Calculations on the (001) surface of UScSi (space group P4/nmm) with r2SCAN yield a surface energy γ of 1.08 J/m².
With r2SCAN+rVV10, we obtain for LaTlTeSe(11-20) (space group P3m1, trigonal) a surface energy γ of 0.65 J/m².